Q: What does r2SCAN with HSE06's shift give for non-crystalline GeTeSe (atomic ratio Ge:Te:Se = 33:33:34) (remark: a learned potential made the glass; this method failed a lab check: Tauc gap, between like materials)?
A: The calculated Tauc gap is 0.848 eV.

Task: estimate the r2SCAN+rVV10 result for non-crystalline Al32.6Si6.2O61.2 (remark: a learned potential made the glass).
Answer: density 3.008 g/cm³, Young's modulus 136 GPa, mean coordination of the cations 4.48, mean bond length 1.780 Å and formation energy -3.16 eV/atom

Q: What does r2SCAN with HSE06's shift give for non-crystalline GeSbSe (atomic ratio Ge:Sb:Se = 25:35:40) (remark: a learned potential made the glass; this method failed a lab check: Tauc gap, between like materials)?
A: The calculated Tauc gap is 0.674 eV.

Task: estimate the r2SCAN+rVV10 result for non-crystalline BC (atomic ratio B:C = 74:26, mass density 2.656 g cm⁻³) (remark: a learned potential made the glass).
Answer: Young's modulus 443 GPa, mean coordination 5.23, mean bond length 1.708 Å, formation energy 0.272 eV/atom and pressure 7.6 GPa

Task: estimate the DFT-r2SCAN result for non-crystalline Ta25.1La4.8O70.1 (remark: a learned potential made the glass).
Answer: static dielectric constant 18.8

Task: estimate the r2SCAN with HSE06's shift result for amorphous Si50Al29Zr21 oxide (remark: a learned potential made the glass).
Answer: calculated Tauc gap 5.75 eV and refractive index at 633 nm 1.693

Q: What does DFT-HSE06 give for amorphous Ge22Te78 (remark: a learned potential made the glass)?
A: The calculated gap without tail states is 1.27 eV.

Task: estimate the r2SCAN+rVV10 result for non-crystalline Si37.6Zr2.8O17.3N42.3 (remark: a learned potential made the glass).
Answer: density 3.089 g/cm³, Young's modulus 182 GPa, mean coordination of the cations 4.16, mean bond length 1.761 Å and formation energy -1.57 eV/atom

Task: estimate the r2SCAN+rVV10 result for amorphous As31S41Se28 (remark: a learned potential made the glass).
Answer: density 3.499 g/cm³, Young's modulus 15.0 GPa, mean coordination 2.30, mean bond length 2.310 Å and formation energy -0.0102 eV/atom

Q: What does r2SCAN with HSE06's shift give for amorphous In79Sn15Si6 oxide (remark: a learned potential made the glass)?
A: The refractive index at 633 nm is 2.082.

Q: What does DFT-r2SCAN give for non-crystalline Nb16.2Ti14.4O69.4 (remark: a learned potential made the glass)?
A: The static dielectric constant is 24.9.

Q: What does DFT-r2SCAN give for amorphous Al77Hf23 oxynitride with 22% N (remark: a learned potential made the glass)?
A: The static dielectric constant is 11.2.

Q: What does r2SCAN with HSE06's shift give for non-crystalline GeTeSe (atomic ratio Ge:Te:Se = 26:31:43) (remark: a learned potential made the glass; this method failed a lab check: Tauc gap, between like materials)?
A: The calculated Tauc gap is 1.15 eV.

Q: What does r2SCAN with HSE06's shift give for non-crystalline GeSbS (atomic ratio Ge:Sb:S = 25:18:57) (remark: a learned potential made the glass; this method failed a lab check: Tauc gap, between like materials)?
A: The calculated Tauc gap is 1.43 eV.

Task: estimate the r2SCAN with HSE06's shift result for non-crystalline AsTeSe (atomic ratio As:Te:Se = 31:50:19) (remark: a learned potential made the glass).
Answer: refractive index at 1550 nm 4.123

Task: estimate the r2SCAN+rVV10 result for non-crystalline Si20.8Ca5.7Ti5.4Al3.9O64.1 (remark: a learned potential made the glass).
Answer: density 2.720 g/cm³, Young's modulus 76.8 GPa, mean coordination of the cations 4.54, mean bond length 1.858 Å and formation energy -3.11 eV/atom